First-principles data

| Compound | Case | Method | Remark | Result |
|---|---|---|---|---|
| H-terminated Si0.5Ge0.5(100)-(2×1) (one H per dimer atom) | reaction Si-H* + MoF6 → Si-F* + MoHF5, 1.22 nm² supercell | optB88-vdW//r2SCAN+rVV10 | not checked against measurements; one random arrangement of the alloy | reaction energy (from the separated reactants to the adsorbed products) -0.21 eV; reaction energy (from the separated reactants to the separated products) 0.30 eV; desorption energy of the gaseous product 0.51 eV |
| amorphous HfO2 with 6.7 OH per nm² | reaction O-[C5H10F3Si]* + Hf(NMe2)4 → O-Hf(NMe2)3* + [C5H10F3Si]NMe2 (Hf(NMe2)4 = tetrakis(dimethylamido)hafnium) at a full inhibitor layer of (dimethylamino)dimethyl(3,3,3-trifluoropropyl)silane (bound by SiMe2(C2H4CF3)(NMe2) + H* → SiC5H10F3* + C2H7N; 1.7 per nm²), less one molecule per cell,, 1.19 nm² cell | HSE06-D3(BJ)//r2SCAN+rVV10 | not checked against measurements; one patch of a glass that a learned potential made | reaction energy (from the separated reactants to the adsorbed products) -1.42 eV |
| pristine (110) surface of RuO2 | reaction Hf(NMe2)4 → C8H23HfN4* + H* (by C-H scission; Hf(NMe2)4 = tetrakis(dimethylamido)hafnium), 1.18 nm² supercell | RPBE//r2SCAN+rVV10 | not checked against measurements; its electronic state is in doubt; r2SCAN+rVV10's magnetism here may be an artefact | reaction energy (from the separated reactants to the adsorbed products) -0.30 eV |
| bare tungsten(110) | reaction AlMe2(OiPr) → AlMe(OiPr)* + Me* (AlMe2(OiPr) = isopropoxodimethylaluminium) at a full inhibitor layer of aniline (bound by aniline → C6H6N* + ½ H2; 2.7 per nm²), 1.48 nm² supercell | optB88-vdW//r2SCAN+rVV10 | not checked against measurements; the inhibitors move aside, over an unknown barrier | reaction energy (from the separated reactants to the adsorbed products) -0.30 eV |
| pristine (110) surface of NiAl | reaction Hf(NEtMe)4 → Hf(NEtMe)3* + NEtMe* (Hf(NEtMe)4 = tetrakis(ethylmethylamido)hafnium), 0.92 nm² supercell | r2SCAN+rVV10 | not checked against measurements | reaction energy (from the separated reactants to the adsorbed products) -1.89 eV |
| pristine (100) surface of TiN | reaction MoO2Cl2 → MoO2Cl* + Cl* at a full inhibitor layer of iodoethane (bound by EtI → C2H5* + I*; 1.7 per nm²), less one molecule per cell,, 1.78 nm² supercell | rev-vdW-DF2//r2SCAN+rVV10 | not checked against measurements; its electronic state is in doubt | reaction energy (from the separated reactants to the adsorbed products) -2.89 eV |
| bare ruthenium(0001) | reaction Ru(tmm)(CO)3 → Ru(tmm)(CO)2* + CO* (Ru(tmm)(CO)3 = tricarbonyl(trimethylenemethane)ruthenium) at a full inhibitor layer of phenylphosphonic acid (bound by PhPO3H2 → PC6H6O3* + ½ H2; 1.9 per nm²), less one molecule per cell,, 1.57 nm² supercell | r2SCAN+rVV10 | not checked against measurements | reaction energy (from the separated reactants to the adsorbed products) -4.05 eV |
| bare copper(111) | reaction [C6H6O3P]* + HfCl4 → Cl* + [C6H6O3P]HfCl3* at a full inhibitor layer of phenylphosphonic acid (bound by PhPO3H2 → PC6H6O3* + ½ H2; 4.7 per nm²), 1.48 nm² supercell | optB88-vdW//r2SCAN+rVV10 | not checked against measurements; includes a rearrangement of the surface | reaction energy (from the separated reactants to the adsorbed products) 0.36 eV |
| α-cristobalite SiO2(101) surface with a single-silanol density of 4.9 nm⁻² | reaction O-H* + HfCl4 → O-HfCl3* + HCl at a full inhibitor layer of (dimethylamino)trimethylsilane (bound by SiMe3(NMe2) + H* → SiC3H9* + C2H7N; 2.5 per nm²), less one molecule per cell,, 1.63 nm² supercell | rev-vdW-DF2//r2SCAN+rVV10 | not checked against measurements | reaction energy (from the separated reactants to the separated products) -0.06 eV |
| amorphous WO3 with 4.1 × 10¹⁴ OH/cm² (model of W native oxide) | reaction O-H* + MoCl5 → O-MoCl4* + HCl at a full inhibitor layer of acetic acid (bound by AcOH + OH* → C2H3O2* + H2O; 3.4 per nm²), 1.46 nm² supercell | HSE06-D3(BJ)//r2SCAN+rVV10 | not checked against measurements; a product has no bond to the surface, and might desorb; a surface atom is drawn up, over an unknown barrier; its electronic state is in doubt; may be too low, as electrons probably enter the slab's coarsely sampled conduction band; one patch of a glass that a learned potential made | reaction energy (from the separated reactants to the adsorbed products) -0.57 eV; reaction energy (from the separated reactants to the separated products) -0.20 eV |
| amorphous Si3N4 with 4.3 NH2 and 4.3 NH per nm² | reaction C2H2N3* + H2O → triazole + OH* at a full inhibitor layer of 1,2,4-triazole (bound by triazole + NH2* → C2H2N3* + NH3; 3.4 per nm²), 1.16 nm² cell | r2SCAN+rVV10 | this method missed its lab check on layers' densities and losses; its edge-sharing tetrahedra may be unusually reactive; one patch of a glass that a learned potential made; the slab has a lower form | reaction energy (from the separated reactants to the adsorbed products) -1.30 eV; reaction energy (from the separated reactants to the separated products) -0.28 eV; desorption energy of the gaseous product 1.02 eV |
| amorphous MoO3 with an OH density of 4.1 nm⁻², as a model of native Mo oxide | reaction O-[C4H12NSi]* + MoCl5 → O-MoCl4* + [C4H12NSi]Cl at a full inhibitor layer of bis(dimethylamino)dimethylsilane (bound by SiMe2(NMe2)2 + H* → SiC4H12N* + C2H7N; 2.0 per nm²), less one molecule per cell,, 1.46 nm² supercell | optB88-vdW//r2SCAN+rVV10 | not checked against measurements; one patch of a glass that a learned potential made | reaction energy (from the separated reactants to the adsorbed products) -0.59 eV; reaction energy (from the separated reactants to the separated products) 0.29 eV |
| clean c-TaN(100), distorted | reaction EtOH → OEt* + H* (by O-H scission, with the H going to the surface's N; EtOH = ethanol), 1.54 nm² supercell | r2SCAN+rVV10 | not checked against measurements; a structure isn't fully relaxed; the ideal slab's distortion is peculiar to this cell | reaction energy (from the separated reactants to the adsorbed products) -1.93 eV |
| non-crystalline Al2O3 with 7.2 surface OH groups per square nanometer | reaction O-[C4H11Si]* + MoO2Cl2 → O-MoOCl2(O[C4H11Si])* at a full inhibitor layer of butylsilane (bound by SiH3(nBu) + H* → SiC4H11* + H2; 2.7 per nm²), less one molecule per cell,, 1.11 nm² supercell | rev-vdW-DF2//r2SCAN+rVV10 | not checked against measurements; one patch of a glass that a learned potential made; the slab has a lower form | reaction energy (from the separated reactants to the adsorbed products) -0.95 eV |
| Ge(100)-(2×1) with two H per dimer, one on each dimer atom | reaction Ru(EtCp)2 → Ru(EtCp)* + EtCp* (with further changes of bonds; Ru(EtCp)2 = bis(ethylcyclopentadienyl)ruthenium), 1.28 nm² supercell | HSE06-D3(BJ)//r2SCAN+rVV10 | not checked against measurements; other bonds change too | reaction energy (from the separated reactants to the adsorbed products, with the surface annealed) 0.30 eV |
| bare (001) face of TiSi2 in the C54 structure (Strukturbericht notation) | reaction [C2H5O]* + MoCl5 → Cl* + [C2H5O]MoCl4 at a full inhibitor layer of ethanol (bound by EtOH → C2H5O* + H*; 5.1 per nm²), 1.57 nm² supercell | optB88-vdW//r2SCAN+rVV10 | not checked against measurements; the slab has a lower form | reaction energy (from the separated reactants to the adsorbed products) -1.56 eV |